Task: estimate the ωB97M-V//r2SCAN+rVV10 result for the reaction Zr(hfac)3* + F* → ZrF(hfac)3(g) at the added Zr atom (originally bonded to 6 F) on β-ZrF4(100) with one added ZrF4 unit (1.54 nm² cell) (remark: not checked against measurements; crowded by its periodic images).
Answer: E_des(etch product) 2.81 eV

Q: What does rev-vdW-DF2//r2SCAN+rVV10 give for PH3 on the unhydroxylated clean wz-ZnO(10-10) surface (coverage 0.75 per nm², intact) (remark: not checked against measurements)?
A: The adsorption energy (negative if bound) is -0.94 eV.

Q: What does PBE0-D3(BJ)//ωB97X-D3(BJ) give for the gas-phase dissociation Zn(OH)(dmap) → Zn(OH) + dmap (dmap: 1-dimethylamino-2-propoxo) (remark: not checked against measurements)?
A: The BDE at 0 K is 3.98 eV.

Q: What does RPBE//rev-vdW-DF2 give for MoCl4 on Mo(110) with 23.2 preadsorbed B atoms per nm² (1.12 nm² cell) (remark: the same calculation in rev-vdW-DF2 missed its lab check on clean surfaces; an adsorbed state may be short-lived; it may split as it lands)?
A: The change in adsorbate binding energy from the clean surface (positive = weakened, negative = strengthened) is 1.56 eV.

Q: What does PBE0-D3(BJ)//ωB97X-D3(BJ) give for the gas-phase ion-pair formation e⁻ + CoCp(CO)(NH3) → CoCp(CO)⁻ + NH3⁺ + e⁻ (remark: not checked against measurements; a ground state's spin is unsure)?
A: The thermodynamic threshold (T = 0 K) is 9.73 eV.

Task: estimate the ωB97M-V/C-PCM//B3LYP-D4 result for the aqueous reaction with reactants H2O2 and SiH2(GeH3)2 and products H2O and SiH(OH)(GeH3)2 (undissociated molecules at 1 mol/L in pure water, no explicit solvent) (remark: checked against only a few measurements).
Answer: G(products) − G(reactants) at 25 °C -399.1 kJ mol⁻¹

Task: estimate the DFT-PBEsol result for substitutional Ir on the Ru site at a prismatic ⟨a⟩ edge dislocation in Ru (space group P63/mmc) (Burgers vector 1/3⟨11-20⟩, line along [0001], glide plane (1-100), one defect per 8.5 Å of line) (remark: the same calculation in r2SCAN missed its lab check in other metals).
Answer: defect–dislocation binding energy, positive for attraction 0.05 eV

Q: What does DFT-HSE06 give for the O vacancy in TiN(001)/a-Al2O3/TiN(001) (6.8 Å from the electrode's outer plane at interface 2, in the amorphous Al2O3, at a site bonded to 3 Al, 8.6×10¹³ per cm²) (remark: one site in one model; not checked against measurements)?
A: The E_f at the electrode's E_F (O2 molecule reference) is 6.08 eV, the electrode scavenging energy for this O, substituting an interior N that is pushed to or towards the interface, negative if favorable is 6.94 eV, the gettering energy of this site's O at pre-existing N vacancies in the electrode (negative = favorable) is 2.06 eV and the energy change on moving this site's O atom to the closer interface (negative if energetically favorable) is 1.83 eV.

Q: What does non-spin-polarized r2SCAN+rVV10//rev-vdW-DF2 give for the reaction C2H5* → C2H4* + H* on hexagonal MoSi2(10-11) (remark: the same calculation in rev-vdW-DF2 missed its lab check; these minima needn't be the lowest)?
A: The E_a,fwd (from the adjacent pre-TS minimum) is 1.064 eV and the reverse barrier from the local minimum just after the transition state is 0.172 eV.

Q: What does r2SCAN+rVV10 give for wurtzite Al0.67Sc0.33N with Mg on 18.8% of the cation sites and compensating vacancies on 6.25% of the N sites (stress-free, one quasi-random Al23Sc16Mg9N45 cell) (remark: not checked against measurements)?
A: The a-axis lattice constant is 3.364 Å and the c-axis lattice constant is 4.949 Å.

Task: estimate the ωB97M(2)//PBE0-D3(BJ) result for the gas-phase reaction Ti(C5Me5)(OMe)3 + H2O → Ti(OH)(OMe)3 + C5Me5H (remark: not checked against measurements; the barrier from the reactants' complex may be much higher).
Answer: ΔH^‡ at 298 K for one step, referenced to isolated reactants 120.0 kJ mol⁻¹

Task: estimate the r2SCAN+rVV10 result for a free-standing (101) film of 12 cation layers cut from polar orthorhombic (Pca21) Hf0.5Zr0.5O2 (polar axis c, Hf and Zr in alternate planes, with 1 × (OH⁻ added on the positive face and H⁺ added on the negative face) per 37 Å² cell) (remark: not checked against measurements).
Answer: surface stress along the 5.04 Å cell edge (tensile positive) 0.77 N/m, surface stress perpendicular to the 5.04 Å cell edge (tensile positive) 5.63 N/m and shear surface stress abs(f_12) (axis 1 along the 5.04 Å lattice vector) 1.43 N/m